Computed values

With DFT (PBE), we obtain for a 2D form of Bi$_{2}$SbAs$_{3}$Se$_{2}$Te$_{7}$ (remark: doubtful) a conduction band minimum below the vacuum level of 4.54 eV.
With r²SCAN+D3(BJ), we obtain for a 2D form of Sb$_{2}$SeTe$_{2}$ (space group R3m, no. 160) (2 ML) (remark: doubtful) a conduction band minimum below the vacuum level of 5.02 eV.
Calculations on a (110) surface slab of CdZnTe$_{2}$ (about 9 Å thick, with sulfur in place of the outermost tellurium) with PBE+D3(BJ) yield a conduction band minimum below the vacuum level of 4.38 eV.
With DFT-LDA, we obtain for the (11-20) surface of GeSi3C3Sn (space group P3m1) (8.3 Å film) a conduction band minimum below the vacuum level of 4.54 eV.